First-principles data

formula; space group; system; functional; remark; substitutional energy [eV]
Ge3Si; Pmn21; B substituting for Si, 1 in 8; PBE; doubtful: it includes the strain energy of another functional's geometry; 0.8